DFT (PBEsol) gives interstitial F at the (131) twin boundary in C54 TiSi2 (one solute atom per 0.73 nm², with a the shortest axis and c the longest) (remark: not checked against measurements) an E_seg at the most stable site, relative to a bulk TiSi2 interstitial site (negative = bound) of -1.05 eV.
DFT (r2SCAN) predicts that interstitial C at the C54-TiSi2(001)/Ti-terminated TiN(111) coincidence interface (solute coverage of one atom per 1.38 nm², surface unit cells matched 7:19, relative rotation 4.2°, -3.1% and -3.6% strain on TiN, a < b < c setting) (remark: not checked against measurements; an idealized interface, with no sites tried inside the TiN; may not be fully relaxed; the host has moments that may be an artifact; the interface was relaxed in a higher electronic state) has an E_seg at the most stable site, relative to a bulk TiSi2 interstitial site (negative = bound) of -2.46 eV.
DFT (r2SCAN) gives interstitial H at the coincidence interface of C54 TiSi2(001) with Ru(0001) (most stable interstitial site, one solute atom per 0.79 nm², matched at 1:3 surface cells, rotated by 29.9°, Ru strained by 2% and 1.4%, with a the shortest axis and c the longest) (remark: not checked against measurements; an idealized interface, with no sites tried inside the Ru) an E_seg relative to a bulk TiSi2 interstitial site (negative = bound) of -0.10 eV.
r2SCAN+rVV10 predicts that interstitial O at the coincidence interface of C54 TiSi2(001) with two sheets of graphene (one solute atom per 0.59 nm², matched at 1:4 surface cells, rotated by 0.1°, graphene strained by -2.8% and -3.4%, with a the shortest axis and c the longest) (remark: not checked against measurements; an idealized interface, with no sites tried inside the graphene) has an E_seg at the most stable site, relative to a bulk TiSi2 interstitial site (negative = bound) of -2.79 eV.
DFT (r2SCAN) predicts that interstitial B at the coincidence interface of C54 TiSi2(001) with bcc Ta(110) (solute areal density 1/(1.18 nm²), lattice-matched with 6:15 surface cells at a relative rotation of 10.7°, Ta lattice strained 1.6% and 0.2%, lattice parameters ordered a < b < c) (remark: not checked against measurements; an idealized interface, with no sites tried inside the Ta) has an E_seg at the most stable site, relative to a bulk TiSi2 interstitial site (negative = bound) of -1.01 eV.
RPBE gives interstitial C at the coherent interface of C54 TiSi2(001) with O-terminated α-quartz SiO2(0001) (solute coverage of one atom per 0.59 nm², surface unit cells matched 1:1, relative rotation 0.1°, -2.9% and -3.4% strain on SiO2, a < b < c setting) (remark: not checked against measurements; an idealized interface, with no sites tried inside the SiO2) an E_seg at the most stable site, relative to a bulk TiSi2 interstitial site (negative = bound) of -1.77 eV.
RPBE predicts that interstitial C at the coincidence interface of C54 TiSi2(001) with Si-terminated 3C-SiC(111) (one solute atom per 0.59 nm², matched at 3:7 surface cells, rotated by 10.7°, SiC strained by 1.6% and 1%, with a the shortest axis and c the longest) (remark: not checked against measurements; an idealized interface, with no sites tried inside the SiC) has an E_seg at the most stable site, relative to a bulk TiSi2 interstitial site (negative = bound) of -1.79 eV.
DFT (PBEsol) predicts that interstitial O at the metastable form of the coincidence interface of C54 TiSi2(001) with N-terminated wurtzite AlN(000-1) (solute coverage of one atom per 0.79 nm², surface unit cells matched 4:9, relative rotation 0.1°, 2.5% and 1.9% strain on AlN, a < b < c setting) (remark: not checked against measurements; an idealized interface, with no sites tried inside the AlN; the clean interface may be only metastable) has an E_seg at the most stable site, relative to a bulk TiSi2 interstitial site (negative = bound) of -3.29 eV.